Within SOGGA, P_O (next to 2 Hf and 1 Nb) in HfNbO₄ in P-42₁m (1 in 16) is found to have an electronic density of states near the Fermi level (within about 0.4 eV) of 0.386 states/eV per atom.
Within r2SCAN+SOC, Ta_Nb in Ti₄Nb₄Rh in I4/mmm (1 in 12) is found to have an electronic density of states near the Fermi level (within about 0.4 eV) of 1.284 states/eV per atom.
Within DFT (PBEsol), V_C[0] (site 2 of 3) in Nb₆C₃N in R3 (40-atom cell) is found to have an electronic density of states near the Fermi level (within about 0.4 eV) of 0.427 states/eV per atom.
Mg_Zn (next to 2 Pd and 10 Zn) in PdZn₈ in I4/mmm (1 in 24) was studied in DFT (r2SCAN), where its electronic density of states near the Fermi level (within about 0.4 eV) equals 0.255 states/eV per atom.